Calculated properties

1. Pd6SnBi2 (space group I4mm): r2SCAN meta-GGA bulk modulus B 103 GPa